{"formula": "Ti3NiPd2Ge3", "sg": "Amm2", "xc": "DFT (LDA)", "average DOS within approximately ±0.2 eV of the Fermi level [states/eV per atom]": 0.550}
{"formula": "Ti (titanium)", "sg": "Ibam, orthorhombic", "xc": "DFT (LDA)", "average DOS within approximately ±0.2 eV of the Fermi level [states/eV per atom]": 1.184}
{"formula": "Sc2N", "sg": "I41/amd, tetragonal", "xc": "DFT (LDA)", "average DOS within approximately ±0.2 eV of the Fermi level [states/eV per atom]": 1.000}
{"formula": "BaOsRuO6", "sg": "P312", "xc": "PBEsol+SOC", "average DOS within approximately ±0.2 eV of the Fermi level [states/eV per atom]": 0.541, "largest single-site spin moment (m_max) [μB]": 0.000}
{"formula": "Sr2PtCu", "sg": "R3m", "xc": "DFT-HSE06", "average DOS within approximately ±0.2 eV of the Fermi level [states/eV per atom]": 0.661, "mean Fermi speed [10⁵ m/s]": 4.501}
{"formula": "ScRhAg2", "sg": "I4/mmm, tetragonal", "xc": "MS2", "average DOS within approximately ±0.2 eV of the Fermi level [states/eV per atom]": 0.369, "mean Fermi speed [10⁵ m/s]": 4.866}
{"formula": "MgYIr2Ga2", "sg": "P-3m1, trigonal", "case": "-2% (0001) biaxial strain", "xc": "DFT-HSE06", "average DOS within approximately ±0.2 eV of the Fermi level [states/eV per atom]": 0.174, "strain energy Es [meV per atom]": 15.34, "average in-plane normal stress (+ tensile, − compressive) [GPa]": -7.084}
{"formula": "VReP2", "sg": "P-3m1, trigonal", "xc": "HSEsol", "average DOS within approximately ±0.2 eV of the Fermi level [states/eV per atom]": 0.376, "mean Fermi speed [10⁵ m/s]": 5.705}
{"formula": "hexagonal close-packed potassium metal", "xc": "r2SCAN-L", "average DOS within approximately ±0.2 eV of the Fermi level [states/eV per atom]": 0.764, "mean Fermi speed [10⁵ m/s]": 7.808}
{"formula": "Y5B", "sg": "R-3m, rhombohedral", "xc": "DFT-PBEsol", "remark": "doubtful: the average over energy may be far from the value at the Fermi level itself, and can even change the other way", "average DOS within approximately ±0.2 eV of the Fermi level [states/eV per atom]": 1.354}
{"formula": "TaZrMo2P4", "sg": "Pmm2, orthorhombic", "xc": "mBEEF", "average DOS within approximately ±0.2 eV of the Fermi level [states/eV per atom]": 0.339}
{"formula": "CaIrSn", "sg": "P4/nmm, tetragonal", "case": "+3% (001) biaxial strain", "xc": "DFT (LDA)", "average DOS within approximately ±0.2 eV of the Fermi level [states/eV per atom]": 0.575}
{"formula": "CaCu2Au3", "sg": "P6/mmm, hexagonal", "xc": "HISS", "average DOS within approximately ±0.2 eV of the Fermi level [states/eV per atom]": 0.335}
{"formula": "SrYAl4", "sg": "F-43m, cubic", "case": "+0.5% (110) biaxial strain", "xc": "r2SCAN+SOC", "average DOS within approximately ±0.2 eV of the Fermi level [states/eV per atom]": 0.542, "strain energy Es [meV per atom]": 0.507, "average in-plane normal stress (+ tensile, − compressive) [GPa]": 0.718}
{"formula": "Ca3CuAl3Sn2", "sg": "P-62m, hexagonal", "xc": "WC", "average DOS within approximately ±0.2 eV of the Fermi level [states/eV per atom]": 0.297}
{"formula": "Hf2PdSi2", "sg": "Immm, orthorhombic", "xc": "r2SCAN+D3(BJ)", "average DOS within approximately ±0.2 eV of the Fermi level [states/eV per atom]": 0.484}